DFT results

## rearranged form of amorphous HfO2 with F, then modified (added HF: 6.7 per nm²), recoil ejection of HfF5 from the surface, outward-normal kick to the whole HfF5 group incl. shared ligands, 2 Hf-F and 3 F-Hf bonds to the surface, Hf 1.62 Å below the highest atom, 1.19 nm² cell, 0 K, single trajectory at 12.83 eV recoil
r²SCAN molecular dynamics results
remark: may be off, as the trajectory didn't conserve energy well; a learned potential made the glass
net potential-energy increase ΔE_p after 148.3 fs: 5.51 eV
net potential-energy increase ΔE_p after 172.3 fs: 5.50 eV
net potential-energy increase ΔE_p after 197.8 fs: 5.53 eV
net potential-energy increase ΔE_p after 223.3 fs: 5.97 eV
net potential-energy increase ΔE_p after 248.8 fs: 6.12 eV
net potential-energy increase ΔE_p after 274.3 fs: 6.37 eV